DFT results

The etch step (*N)2SiF2 + HF(g) + HF(g) → (*N)SiF3 + *NH + HF(g) (HF breaking the Si-N back bond, with a second HF as the proton's relay; once the site has reacted with 1 HF) on Si₃N₄ (amorphous, surface F: 4.3 nm⁻², surface NH: 4.3 nm⁻²) (Si center, neighbors before reaction F (1.58 Å), F (1.58 Å), N (1.72 Å) and N (1.74 Å), scission of the 1.72 Å bond, 1.16 nm² cell) was studied in rev-vdW-DF2//r²SCAN+rVV10 (remark: not checked against measurements; one patch of a glass that a learned potential made; one site of one small amorphous model; the surface is metastable, as it has a lower form), where its co-adsorption energy of both molecules before reaction (negative if bound) equals -0.93 eV and its reaction energy (from the separated reactants to the separated products, at the best site found) equals -1.30 eV.